Calculated properties

According to HISS, the oxygen-vacancy–fluorine complex near the interface of m-HfO2(001) grown on a-SiO2 (0.8 Å into the monoclinic HfO2 from interface 2) (remark: one site in one model; shallow levels aren't counted; includes a wider rearrangement of the stack) has a stable charge state with the Fermi level at the VBM of monoclinic HfO2 of 1 e and a stable charge state for a Fermi level at the conduction band bottom of monoclinic HfO2 of -1 e.